Computed values

BaTiO3 (perovskite, 8 f.u. cell, 2 La in place of Ba, 2 Sc in place of Ti) (single stress-free SQS cell, Cm) was studied in PBEsol (remark: not checked against measurements), where its lowest zone-center optical phonon (40-atom cell, no LO-TO splitting) equals 36 cm-1 and its highest zone-center optical phonon (40-atom cell, no LO-TO splitting) equals 781 cm-1.
Within PBEsol, perovskite CaTiO3 with 6 Sr for Ca and 6 Zr for Ti in 8 formula units (one quasi-random cell, stress-free, space group P1) (remark: not checked against measurements) is found to have a lowest zone-center optical phonon (40-atom cell, no LO-TO splitting) of 52 cm-1 and a highest zone-center optical phonon (40-atom cell, no LO-TO splitting) of 788 cm-1.